Computed values

Task: estimate the DFT-PBEsol result for monoclinic Fe5Co2Ni3 (space group #10) (under uniaxial strain of -2% in the [010] direction).
Answer: d_max from Co to its first coordination shell 2.489 Å and average Poisson strain 0.555 %

Q: What does DFT (LDA) give for trigonal MgCdZnSe3 (space group #156)?
A: The harmonic average of the effective mass of holes over crystal directions is 0.264 m_e.